Relaxed structures from a DFT study of these cases:
- interstitial F in TiSi (Pnma)
- off-center F on Ti's site in TiSi (Pnma)
- off-center F on Si's site in TiSi (Pnma)

They can include metastable forms and reference structures, such as a clean host or a free molecule. Learned potentials proposed many of the starting structures, and made any amorphous part.

A periodic cell (FSi96Ti95), relaxed in r2SCAN:
192
Lattice="0 -10.8938 9.9812 0 10.8938 9.9812 -13.0156 0 -9.9812" pbc="T T T"
Si -12.725 -2.713 -6.774
Ti -10.905 -0.871 -6.84
Si -12.83 0.908 -6.71
Si -9.409 0.908 -5.556
Ti -11.873 -2.713 -4.352
Ti -11.873 4.529 -4.352
Ti -11.858 0.908 -4.342
Si -10.045 -0.914 -4.224
Si -10.045 2.73 -4.224
Si -6.791 -0.9 -3.206
Ti -8.611 -2.723 -3.135
Ti -8.626 0.908 -3.068
Ti -10.918 -4.514 -1.868
Ti -4.392 -0.907 -1.855
Ti -10.918 6.33 -1.868
Si -12.725 -6.348 -1.777
Si -12.743 -2.718 -1.775
Si -6.215 -2.718 -1.773
Ti -10.921 -0.904 -1.83
Si -12.741 0.908 -1.762
Si -6.211 0.908 -1.76
Ti -10.921 2.72 -1.83
Si -12.743 4.534 -1.775
Si -12.725 8.164 -1.777
Si -9.476 -6.307 -0.773
Si -9.475 -2.716 -0.722
Si -9.484 0.908 -0.691
Si -2.962 0.908 -0.719
Si -9.475 4.532 -0.722
Ti -7.643 -4.528 -0.641
Ti -7.651 -0.906 -0.632
Ti -7.651 2.722 -0.632
Si -9.937 -8.09 0.619
Ti -11.857 -6.365 0.625
Ti -11.875 -2.72 0.634
Ti -5.358 -2.72 0.639
Ti -11.873 0.908 0.647
Ti -5.357 0.908 0.646
Ti -11.875 4.536 0.634
Ti -5.358 4.536 0.639
Ti -11.857 8.181 0.625
Ti -11.846 -9.986 0.678
Si -10.053 -4.529 0.712
Si -10.048 -0.911 0.736
Si -3.536 -0.909 0.721
Si -10.048 2.726 0.736
Si -3.536 2.725 0.721
Si -10.053 6.344 0.712
Ti -8.607 -6.326 1.843
Si -6.778 -4.536 1.769
Si -6.789 -0.908 1.775
Si -0.283 -0.896 1.772
Si -6.789 2.724 1.775
Si -6.778 6.352 1.769
Ti -8.607 8.142 1.843
Ti -8.609 -2.728 1.851
Ti -2.105 -2.722 1.858
Ti -8.612 0.908 1.859
Ti -2.126 0.908 1.857
Ti -8.609 4.543 1.851
F -10.193 -9.986 2.1
Ti -10.905 -8.207 3.141
Ti -10.907 -4.552 3.129
Ti -4.401 -4.546 3.136
Ti -10.91 -0.912 3.138
Ti -4.397 -0.911 3.136
Ti -10.91 2.728 3.138
Ti -4.397 2.726 3.136
Ti -10.907 6.368 3.129
Ti -4.401 6.362 3.136
Si -12.725 -6.365 3.208
Si -6.224 -6.376 3.186
Si -12.729 -2.731 3.212
Si -6.22 -2.727 3.217
Si -12.732 0.908 3.221
Si -6.22 0.908 3.22
Si -12.729 4.546 3.212
Si -6.22 4.543 3.217
Si -6.224 8.192 3.186
Si -9.48 -6.374 4.255
Si -2.967 -6.359 4.265
Ti -7.653 -4.556 4.342
Ti -1.146 -4.536 4.345
Si -9.476 -2.732 4.258
Si -2.978 -2.732 4.269
Ti -7.654 -0.912 4.345
Si -9.477 0.908 4.261
Si -2.975 0.908 4.274
Ti -7.654 2.728 4.345
Si -9.476 4.548 4.258
Si -2.978 4.548 4.269
Ti -7.653 6.372 4.342
Si -9.48 8.189 4.255
Ti -7.646 -8.157 4.381
Ti -1.164 -0.933 4.361
Ti -1.164 2.749 4.361
Ti -7.646 9.973 4.381
Ti -5.357 -9.986 5.63
Ti -5.366 -6.367 5.618
Ti -11.868 -2.729 5.625
Ti -5.36 -2.733 5.625
Ti -11.867 0.908 5.628
Ti -5.362 0.908 5.628
Ti -11.868 4.545 5.625
Ti -5.36 4.548 5.625
Ti -5.366 8.183 5.618
Si -3.534 -8.174 5.712
Si -10.047 -4.551 5.701
Si -3.542 -4.548 5.712
Si -10.043 -0.913 5.7
Si -3.547 -0.912 5.713
Si -10.043 2.729 5.7
Si -3.547 2.727 5.713
Si -10.047 6.367 5.701
Si -3.542 6.363 5.712
Si -6.791 -8.178 6.775
Ti -8.611 -6.356 6.846
Ti -2.105 -6.357 6.845
Si -6.786 -4.548 6.757
Si -0.29 -4.536 6.759
Ti -8.606 -2.732 6.82
Ti -2.115 -2.724 6.845
Si -6.789 -0.91 6.755
Si -0.292 -0.903 6.767
Ti -8.615 0.908 6.826
Ti -2.118 0.908 6.849
Si -6.789 2.726 6.755
Si -0.292 2.718 6.767
Ti -8.606 4.548 6.82
Ti -2.115 4.54 6.845
Si -6.786 6.364 6.757
Si -0.29 6.351 6.759
Ti -2.105 8.172 6.845
Ti -4.392 -8.171 8.127
Ti -4.396 -4.544 8.127
Ti -10.902 -0.916 8.101
Ti -4.404 -0.908 8.127
Ti -10.902 2.732 8.101
Ti -4.404 2.724 8.127
Ti -4.396 6.36 8.127
Si -6.215 -6.36 8.209
Si -6.215 -2.734 8.2
Si -12.711 0.908 8.216
Si -6.225 0.908 8.209
Si -6.215 4.55 8.2
Si -9.476 -2.772 9.208
Si -9.437 0.908 9.234
Ti -1.138 -8.171 9.339
Si -2.962 -6.356 9.261
Ti -7.643 -4.55 9.34
Ti -1.149 -4.538 9.338
Si -2.975 -2.723 9.261
Ti -7.644 -0.937 9.305
Ti -1.155 -0.907 9.345
Si -2.978 0.908 9.264
Ti -1.155 2.722 9.345
Ti -7.644 2.752 9.305
Si -2.975 4.538 9.261
Ti -1.149 6.354 9.338
Si -2.962 8.172 9.261
Ti -1.138 9.987 9.339
Ti -5.369 -2.713 10.625
Si -9.937 -0.989 10.601
Ti -5.37 0.908 10.625
Ti -5.369 4.528 10.625
Si -3.542 -4.536 10.704
Si -3.551 -0.907 10.708
Si -3.551 2.722 10.708
Si -3.542 6.352 10.704
Si -0.281 -4.544 11.745
Si -0.281 6.36 11.745
Si -0.283 -8.182 11.753
Ti -2.105 -6.356 11.839
Ti -2.107 -2.723 11.834
Si -6.908 -0.855 11.769
Si -0.289 -0.908 11.757
Ti -2.117 0.908 11.837
Si -6.908 2.67 11.769
Si -0.289 2.724 11.757
Ti -2.107 4.539 11.834
Ti -4.395 -0.897 13.117
Ti -4.395 2.713 13.117
Si -6.259 0.908 13.204
Si -2.967 -2.719 14.246
Ti -1.146 -4.542 14.326
Ti -1.14 -0.913 14.333
Si -2.956 0.908 14.251
Ti -1.14 2.729 14.333
Si -3.534 -0.904 15.693
Si -0.279 -0.909 16.745
Si -0.279 2.724 16.745
Ti -2.1 0.908 16.832
